defect chalcopyrite ZnGa2S4 [I-4] by HSE06 hybrid DFT → calculated smallest direct gap 3.49 eV
rock-salt NaF, geometry: r2SCAN by CAM-B3LYP → calculated smallest direct gap 11.83 eV [measured: band gap = 11.6 eV (NaCl structure)]
scheelite-type SrMoO4, geometry: r2SCAN by G₀W₀@PBE → calculated smallest direct gap 6.11 eV
hambergite (Be2(BO3)(OH)) by HSEsol → calculated smallest direct gap 7.72 eV